Pd4 Pt1 Sr1 (No. 65) | r2SCAN meta-GGA | hyperbolic window width: 0.00 eV | average imaginary part of the interband relative permittivity (800–2500 nm): 38
Ag7 Ga5 Y1 (No. 44) | r2SCAN meta-GGA | hyperbolic window width: 0.00 eV | average imaginary part of the interband relative permittivity (800–2500 nm): 64
Hf4 Mg1 Te8 (No. 166) | r2SCAN+rVV10 | hyperbolic window width: 0.17 eV | average imaginary part of the interband relative permittivity (800–2500 nm): 6.1
Au1 Cu1 La1 Sn2 (No. 129) | r2SCAN meta-GGA | hyperbolic window width: 0.00 eV | average imaginary part of the interband relative permittivity (800–2500 nm): 33
Al3 Cu1 Sc2 (No. 194) | r2SCAN meta-GGA | hyperbolic window width: 0.00 eV | average imaginary part of the interband relative permittivity (800–2500 nm): 36
Ga3 Mg1 Y1 (No. 119) | r2SCAN meta-GGA | hyperbolic window width: 0.00 eV | average imaginary part of the interband relative permittivity (800–2500 nm): 36
Mo3 Ta1 Ti2 (No. 65) | r2SCAN meta-GGA | hyperbolic window width: 0.00 eV | average imaginary part of the interband relative permittivity (800–2500 nm): 31
Sc4ZrCu (P4/mmm) | r2SCAN meta-GGA | hyperbolic window width: 0.00 eV | average imaginary part of the interband relative permittivity (800–2500 nm): 41
Al1 Sc3 Zn2 (No. 123) | r2SCAN meta-GGA | hyperbolic window width: 0.00 eV | average imaginary part of the interband relative permittivity (800–2500 nm): 15
Mg2 Pd3 Y2 (No. 12) | r2SCAN meta-GGA | hyperbolic window width: 0.00 eV | average imaginary part of the interband relative permittivity (800–2500 nm): 40
Ag5 Sr2 Zn4 (No. 69) | r2SCAN meta-GGA | hyperbolic window width: 0.00 eV | average imaginary part of the interband relative permittivity (800–2500 nm): 51
Ir1 Pd2 Zn4 (No. 139) | r2SCAN meta-GGA | hyperbolic window width: 0.00 eV | average imaginary part of the interband relative permittivity (800–2500 nm): 16
Nb5 Ru1 Ta4 (No. 123) | r2SCAN meta-GGA | hyperbolic window width: 0.00 eV | average imaginary part of the interband relative permittivity (800–2500 nm): 37
Ca3Bi2O (Cmcm) | r2SCAN+rVV10 | hyperbolic window width: 2.22 eV | average imaginary part of the interband relative permittivity (800–2500 nm): 0.57
C1 Ir1 La8 Pt2 (No. 10) | r2SCAN meta-GGA | hyperbolic window width: 0.00 eV | average imaginary part of the interband relative permittivity (800–2500 nm): 33
In5Al (Cm) | r2SCAN meta-GGA | hyperbolic window width: 0.00 eV | average imaginary part of the interband relative permittivity (800–2500 nm): 79